DFT results

HfO2 (Pca21), Si on Hf's site next to a vacancy of O, charge -3, spin 1/2, on the O site with 3 Hf at a mean 2.10 Å, about C1 symmetry
functional: PBEsol on HSE06 geometries
remark: the electron may be partly the host's own
net spin on all the Hf atoms: 0.48 electrons
net spin on all the O atoms: 0.27 electrons
net spin on all the Si atoms: 0.25 electrons